First-principles data

When the MgC2(001) surface [I4/mmm, tetragonal] (11.2 Å slab) is calculated with SCAN, the theoretical minimum vertical band gap is 2.905 eV.

We ran PW91 on the Nb3TiO8(010) surface [Cmmm, orthorhombic] (10.4 Å slab) and found that its work function φ is 4.05 eV.

We ran DFT (PBEsol) on LaYSc2O6 [Pmn21, orthorhombic] (remark: doubtful) and found that its hole eff. mass (directional harmonic avg.) is 1.015 mₑ.

We ran DFT (LDA) on the (001) surface of epsilon-Ti2N [P42/mnm] (6.0 Å film) and found that its work function φ is 3.15 eV.